DFT results

[SevenNet-0 (machine-learned potential)] Al4N3P (Pm), O_{N} (site 2 of 3), sublattice concentration 1/12: substitution energy = -1.85 eV
[HSE06] Ge4Si11C (Cm): average DOS within approximately ±0.4 eV of the Fermi level = 0.017 states/eV per atom
[PBEsol] Yb5Cu2Cd (I4/mcm) (remark: doubtful: the average over energy may be far from the value at the Fermi level itself, and can even change the other way): average DOS within approximately ±0.4 eV of the Fermi level = 6.043 states/eV per atom
[r2SCAN+D3(BJ)] ZnPS3 (P-1), free-standing 2D crystal, 2-layer: electron affinity χ = 3.28 eV
[r²SCAN] Ba3Ta4O12 (Im-3m), Bi_{Ta}, sublattice concentration 1/8: substitution energy = 5.38 eV
[HSE06] Y4ScSe7 (Cm): average DOS within approximately ±0.4 eV of the Fermi level = 0.145 states/eV per atom
[r²SCAN] FePd6Al (P4/mmm), v_{Fe}⁰, calculated in a cell of 32 atoms: mean radial shift ⟨Δr⟩ of the defect's first neighbours (negative if inward) = 0.013 Å, maximum host-atom displacement = 0.024 Å
[PBEsol] Pt2Al3, film with its surfaces parallel to the (11-20) planes, ≈8-Å-thick layer: average DOS within approximately ±0.2 eV of the Fermi level = 0.276 states/eV per atom
[r²SCAN] ScIn2GaN4 (C2/m), (010) surface, 6.4 Å film: valence band maximum below the vacuum level = 4.71 eV
[SevenNet-l3i5 (machine-learned potential)] Ag2Au3In (C2): mean atomic volume = 18.7 A^3/atom
[HSE06+D3] scandium(III) iodide (R-3), free-standing 2D crystal, 4-layer: mean nearest-neighbour (NN) spacing = 2.882 Å, out-of-plane distance between the outermost atoms = 24.46 Å, average spacing between adjacent layers = 7.038 Å
[r²SCAN] (001)-oriented beta-platinic oxide surface, film thickness 6.3 Å: E_surf = 2.56 J/m2
[HSE06] TiZn3, film with its surfaces parallel to the (0001) planes, ≈8-Å-thick layer: calculated VBM–CBM gap = 0.00 eV
[r²SCAN] (010)-oriented Pd8AuIn2 surface (Immm), film thickness 10.6 Å: average DOS within approximately ±0.2 eV of the Fermi level = 0.666 states/eV per atom
[r²SCAN] Ir2Cu2SO5 (Cm) (remark: doubtful: the cell and its end members may not have kept one structure): excess enthalpy over a mechanical mixture of C2/m IrCuO3 and C2/m IrCuS3 = 45.86 meV atom⁻¹
[HSE06] Hg2ZnS2Se (Cm), P_{S} (site 4 of 4), sublattice concentration 1/12: calculated largest gap near E_F = 0.800 eV